## Ga2Ni3Pt in Cmmm, no. 65
DFT (r2SCAN) results
per-atom electron population of the occupied Ni(3d) states: 8.9
mean energy of the filled nickel 3d states measured from the Fermi level: -1.81 eV
per-atom electron population of the occupied Pt(5d) states: 9.0
mean energy of the filled platinum 5d states measured from the Fermi level: -3.83 eV
per-atom electron population of the occupied Ga(4s) states: 1.2
mean energy of the filled gallium 4s states measured from the Fermi level: -7.57 eV

## BaCuSn2Zn in I-4m2, no. 119
DFT (r2SCAN) results
per-atom electron population of the occupied Sn(5s) states: 1.6
mean energy of the filled tin 5s states measured from the Fermi level: -7.44 eV
per-atom electron population of the occupied Sn(5p) states: 3.6
mean energy of the filled tin 5p states measured from the Fermi level: -2.45 eV

## Li4GaSbO6 in C2
DFT (r2SCAN) results
per-atom electron population of the occupied Ga(4s) states: 0.5
occupied Ga 4s band centre relative to the VBM: -5.11 eV
per-atom electron population of the occupied Ga(4p) states: 0.8
occupied Ga 4p band centre relative to the VBM: -3.19 eV
per-atom electron population of the occupied Sb(5s) states: 0.7
occupied Sb 5s band centre relative to the VBM: -7.18 eV

## Ba3CaP2N6 in P-3m1
DFT (r2SCAN) results
per-atom electron population of the occupied Ba(5p) states: 5.9
occupied Ba 5p band centre relative to the VBM: -12.67 eV
per-atom electron population of the occupied P(3p) states: 1.6
occupied P 3p band centre relative to the VBM: -4.75 eV
per-atom electron population of the occupied N(2p) states: 4.5
occupied N 2p band centre relative to the VBM: -2.65 eV

## Ca3Ni8Zn in R3m, no. 160
DFT (r2SCAN) results
per-atom electron population of the occupied Ni(3d) states: 9.0
mean energy of the filled nickel 3d states measured from the Fermi level: -1.69 eV
per-atom electron population of the occupied Zn(3d) states: 10
mean energy of the filled zinc 3d states measured from the Fermi level: -7.19 eV

## CoFeNbTi in F-43m, no. 216
DFT (r2SCAN) results
per-atom electron population of the occupied Co(3d) states: 7.7
mean energy of the filled cobalt 3d states measured from the Fermi level: -2.72 eV

## CeGdCu2O2Te2 in P4mm
DFT (r2SCAN) results
per-atom electron population of the occupied Gd(4f) states: 7.1
occupied Gd 4f band centre relative to the VBM: -5.81 eV
per-atom electron population of the occupied Cu(3d) states: 9.8
occupied Cu 3d band centre relative to the VBM: -2.95 eV
per-atom electron population of the occupied O(2p) states: 4.8
occupied O 2p band centre relative to the VBM: -4.86 eV

## C8H18BrNO2SZn in P-1, no. 2
r²SCAN+rVV10 results
per-atom electron population of the occupied C(2p) states: 3.1
occupied C 2p band centre relative to the VBM: -4.94 eV
per-atom electron population of the occupied O(2p) states: 4.9
occupied O 2p band centre relative to the VBM: -3.53 eV
per-atom electron population of the occupied S(3p) states: 2.7
occupied S 3p band centre relative to the VBM: -4.80 eV

## CoGa2Rh in Fm-3m, no. 225
DFT (r2SCAN) results
per-atom electron population of the occupied Co(3d) states: 7.9
mean energy of the filled cobalt 3d states measured from the Fermi level: -1.93 eV
per-atom electron population of the occupied Rh(4d) states: 8.4
mean energy of the filled rhodium 4d states measured from the Fermi level: -3.10 eV
per-atom electron population of the occupied Ga(4s) states: 1.0
mean energy of the filled gallium 4s states measured from the Fermi level: -7.97 eV

## Ba5O14Sc6 in Cmc21, no. 36
DFT (r2SCAN) results
per-atom electron population of the occupied Ba(5p) states: 6.0
occupied Ba 5p band centre relative to the VBM: -10.34 eV
per-atom electron population of the occupied Sc(3d) states: 1.3
occupied Sc 3d band centre relative to the VBM: -1.61 eV
per-atom electron population of the occupied O(2p) states: 5.1
occupied O 2p band centre relative to the VBM: -1.23 eV

## Au2MgSr in Pnma, no. 62
DFT (r2SCAN) results
per-atom electron population of the occupied Au(5d) states: 9.8
mean energy of the filled gold 5d states measured from the Fermi level: -4.81 eV

## Au2KS4Sb in I222, no. 23
r²SCAN+rVV10 results
per-atom electron population of the occupied Sb(5p) states: 2.5
per-atom electron population of the occupied S(3p) states: 4.7
occupied S 3p band centre relative to the VBM: -3.21 eV

## Au2ZrSn in I4/mmm
DFT (r2SCAN) results
per-atom electron population of the occupied Sn(5p) states: 2.9
mean energy of the filled tin 5p states measured from the Fermi level: -3.86 eV

## C9H10F6O5 in P21
r²SCAN+rVV10 results
per-atom electron population of the occupied F(2p) states: 5.3
occupied F 2p band centre relative to the VBM: -5.43 eV

## AgLa3Ni in C2/m, no. 12
DFT (r2SCAN) results
per-atom electron population of the occupied Ag(4d) states: 9.7
mean energy of the filled silver 4d states measured from the Fermi level: -5.13 eV

## Al5Ba2InSr3 in P-6m2, no. 187
DFT (r2SCAN) results
per-atom electron population of the occupied Ba(5p) states: 5.9
mean energy of the filled barium 5p states measured from the Fermi level: -13.69 eV
per-atom electron population of the occupied In(5s) states: 1.6
mean energy of the filled indium 5s states measured from the Fermi level: -4.79 eV
per-atom electron population of the occupied In(5p) states: 3.4
mean energy of the filled indium 5p states measured from the Fermi level: -0.60 eV

## LaSc2Te6Tl3 in C2/m, no. 12
r²SCAN+rVV10 results
per-atom electron population of the occupied Tl(6s) states: 1.9
occupied Tl 6s band centre relative to the VBM: -5.55 eV
per-atom electron population of the occupied Tl(6p) states: 1.1
per-atom electron population of the occupied La(5d) states: 1.9
per-atom electron population of the occupied La(4f) states: 0.2
occupied La 4f band centre relative to the VBM: -1.99 eV

## Ba5Mg2Zn in Pbam, no. 55
DFT (r2SCAN) results
per-atom electron population of the occupied Ba(5p) states: 6.0
mean energy of the filled barium 5p states measured from the Fermi level: -14.47 eV
per-atom electron population of the occupied Zn(3d) states: 10
mean energy of the filled zinc 3d states measured from the Fermi level: -7.19 eV

## CSb2Sc2Y2 in I4/mmm, no. 139
DFT (r2SCAN) results
per-atom electron population of the occupied Y(4d) states: 2.1
per-atom electron population of the occupied Sc(3d) states: 1.8
mean energy of the filled scandium 3d states measured from the Fermi level: -2.66 eV
per-atom electron population of the occupied C(2p) states: 3.5
mean energy of the filled carbon 2p states measured from the Fermi level: -2.82 eV
per-atom electron population of the occupied Sb(5s) states: 1.5

## CoIr2Te6 in C2/m, no. 12
DFT (r2SCAN) results
per-atom electron population of the occupied Te(5p) states: 4.1
mean energy of the filled tellurium 5p states measured from the Fermi level: -3.92 eV

## TiMnRuSi in F-43m
DFT (r2SCAN) results
per-atom electron population of the occupied Ti(3d) states: 2.9
mean energy of the filled titanium 3d states measured from the Fermi level: -2.59 eV
per-atom electron population of the occupied Mn(3d) states: 6.0
mean energy of the filled manganese 3d states measured from the Fermi level: -1.93 eV
per-atom electron population of the occupied Ru(4d) states: 7.5
mean energy of the filled ruthenium 4d states measured from the Fermi level: -3.23 eV

## FeSn(BO3)2 in P-1
r²SCAN+U results
per-atom electron population of the occupied Fe(3d) states: 6.2
occupied Fe 3d band centre relative to the VBM: -3.22 eV
per-atom electron population of the occupied Sn(5s) states: 0.7
occupied Sn 5s band centre relative to the VBM: -9.03 eV
per-atom electron population of the occupied Sn(5p) states: 0.9
occupied Sn 5p band centre relative to the VBM: -6.62 eV

## B2 PtSc
DFT (r2SCAN) results
per-atom electron population of the occupied Sc(3d) states: 1.8
mean energy of the filled scandium 3d states measured from the Fermi level: -3.11 eV
per-atom electron population of the occupied Pt(5d) states: 9.0
mean energy of the filled platinum 5d states measured from the Fermi level: -3.84 eV

## Al2Zn3 in Fddd, no. 70
DFT (r2SCAN) results
per-atom electron population of the occupied Zn(3d) states: 10
mean energy of the filled zinc 3d states measured from the Fermi level: -7.90 eV
per-atom electron population of the occupied Al(3p) states: 2.9
mean energy of the filled aluminum 3p states measured from the Fermi level: -4.12 eV

## AsBa2NNi in P4/mmm, no. 123
DFT (r2SCAN) results
per-atom electron population of the occupied As(4p) states: 4.4
mean energy of the filled arsenic 4p states measured from the Fermi level: -1.50 eV
per-atom electron population of the occupied N(2p) states: 4.4
mean energy of the filled nitrogen 2p states measured from the Fermi level: -3.76 eV

## As3PS4Sc8 in R-3m, no. 166
DFT (r2SCAN) results
per-atom electron population of the occupied Sc(3d) states: 1.9
mean energy of the filled scandium 3d states measured from the Fermi level: -3.46 eV
per-atom electron population of the occupied As(4s) states: 1.6
mean energy of the filled arsenic 4s states measured from the Fermi level: -11.64 eV
per-atom electron population of the occupied As(4p) states: 4.1
mean energy of the filled arsenic 4p states measured from the Fermi level: -3.42 eV

## Mg2Ra3Sb4 in C2/m, no. 12
r²SCAN+rVV10 results
per-atom electron population of the occupied Sb(5s) states: 1.8
mean energy of the filled antimony 5s states measured from the Fermi level: -8.70 eV
per-atom electron population of the occupied Sb(5p) states: 4.7
mean energy of the filled antimony 5p states measured from the Fermi level: -1.85 eV

## PdScSn2 in I4/mmm, no. 139
DFT (r2SCAN) results
per-atom electron population of the occupied Sc(3d) states: 1.9
mean energy of the filled scandium 3d states measured from the Fermi level: -2.21 eV
per-atom electron population of the occupied Pd(4d) states: 9.4
mean energy of the filled palladium 4d states measured from the Fermi level: -3.42 eV
per-atom electron population of the occupied Sn(5s) states: 1.5
mean energy of the filled tin 5s states measured from the Fermi level: -7.47 eV

## K3Mg2US6 in C2/m
DFT (r2SCAN) results
per-atom electron population of the occupied K(3p) states: 6.0
occupied K 3p band centre relative to the VBM: -13.36 eV
per-atom electron population of the occupied U(6d) states: 2.6
per-atom electron population of the occupied U(5f) states: 2.8
occupied U 5f band centre relative to the VBM: -0.83 eV
per-atom electron population of the occupied S(3p) states: 5.0

## Bi2Th in P4/nmm, no. 129
r²SCAN+rVV10 results
per-atom electron population of the occupied Th(6d) states: 2.7
per-atom electron population of the occupied Th(5f) states: 0.5
mean energy of the filled thorium 5f states measured from the Fermi level: -1.18 eV
per-atom electron population of the occupied Bi(6s) states: 1.7
mean energy of the filled bismuth 6s states measured from the Fermi level: -10.62 eV
per-atom electron population of the occupied Bi(6p) states: 3.3

## Y3Mg2Pt3In in Amm2
DFT (r2SCAN) results
per-atom electron population of the occupied Y(4d) states: 2.1
mean energy of the filled yttrium 4d states measured from the Fermi level: -2.49 eV
per-atom electron population of the occupied Pt(5d) states: 9.1
mean energy of the filled platinum 5d states measured from the Fermi level: -3.48 eV
per-atom electron population of the occupied In(5s) states: 1.3
mean energy of the filled indium 5s states measured from the Fermi level: -6.05 eV

## Sr8CaCu4Re3O24 in Pm-3m
r²SCAN+U results
per-atom electron population of the occupied Cu(3d) states: 9.1
occupied Cu 3d band centre relative to the VBM: -3.69 eV
per-atom electron population of the occupied Re(5d) states: 3.8
occupied Re 5d band centre relative to the VBM: -5.98 eV
per-atom electron population of the occupied O(2p) states: 5.1
occupied O 2p band centre relative to the VBM: -2.79 eV